First-principles data

Compound, Symmetry, Case, Functional, Result
InP, F-43m, "Cu_i at the 90° In-core Shockley partial, Burgers vector 1/6⟨112⟩, line along ⟨110⟩, glide plane (111), core structure: glide set, with the double-period reconstruction, one defect per 16.7 Å of line", r²SCAN, "distance from Cu to its nearest atom (at the core, charge +1) 2.28 Å; Löwdin charge of Cu (at the core, charge +1) 0.77 e; distance of its best site from the core's centre (charge +1) 1.8 Å; excess Voronoi volume of its best site in the clean core (charge +1) 2.1 %"
GaSb, F-43m, "interstitial Cu at the Ga core of the 90° Shockley partial, Burgers vector 1/6⟨112⟩, line along ⟨110⟩, glide plane (111), core structure: glide set, with the double-period reconstruction, one defect per 17.3 Å of line", r²SCAN, "distance from Cu to its nearest atom (in the bulk, charge +1) 2.59 Å; Löwdin charge of Cu (in the bulk, charge +1) 0.77 e"